Calculated properties

* ZnNi2V2O8 (Cmce): HSE mean nearest-neighbour (NN) distance of nickel for a coordination number of 6 2.069 Å
* MgHgBeS3 (Imm2), -3% biaxial strain in the (001) plane: PET-OMAD-S (machine-learned potential) V/N 19.6 Å³ per atom
* LuNaO2 (#194), at 6 GPa: optB86b-vdW V/N 12.6 Å³ per atom
* La4Lu2O9 (P3m1): PET-OMAD-S (machine-learned potential) (remark: doubtful: it relaxed to a cell whose proportions differ from the given one's by over 8%) frequency of the lowest Γ-point optical mode (negative values denote imaginary frequencies) 66.66 1/cm
* dicopper antimonide (#194): HSE calculated band gap 0.00 eV [experiment: Cu2Sb (P4/nmm): band gap = 0 eV (a metal, no gap)]
* Hf2N2S (#194): PET-OMAD-S (machine-learned potential) C44 77.18 GPa, ν_VRH 0.310, longitudinal sound speed in the polycrystalline material 5.263 km/s, speed of sound (shear waves, polycrystal) 2.760 km/s, elastic-constant Debye temperature TD 382.3 K
* Mn4Mg4Si3Ge (#107): HSE (remark: not the ground state; doubtful) heat of formation -0.16 eV/atom
* CuAu-ordered GaAlAs2 (P-4m2): SCAN+rVV10 calculated band gap 1.33 eV